Computed values

Formula, Case, Functional, Remark, Binding energy Eb of the zirconium 3d5/2 level with respect to the vacuum level of the surface without adsorbates (calibrated to one measured line) [eV]
bare monoclinic ZrO2(-111), "surface Zr atom (bonded to 6 O, and to N of the adsorbate; 1.1 Å below the adsorbate-free surface's top heavy atom) beside intact adsorbed NH3, coverage 0.75 per nm²", HSE06 ΔSCF on r²SCAN+rVV10 geometries, "its lab check passed, but had no case like this; its calibration, in a metal, may not carry over; less sure for a transition metal in a compound", 186.96